DFT results

a-SiO2 (4.1 OH/nm²), HfI4 adsorbed, 1.45 nm² periodic slab model by r²SCAN+rVV10 (remark: not checked against measurements; one patch of a glass that a learned potential made; the reference surface relaxed to a lower form; the slab has a lower form) => molecular adsorption energy (negative if bound) -1.35 eV
clean (0001) facet of Ru, methoxo(methyl)bis(methylcyclopentadienyl)hafnium adsorbed on a full inhibitor layer of butanal (bound by butanal → C4H7O* + ½ H2; 3.8 per nm²), less one molecule per cell,, 1.57 nm² periodic slab model by r²SCAN+rVV10 (remark: not checked against measurements) => molecular adsorption energy (negative if bound) -1.19 eV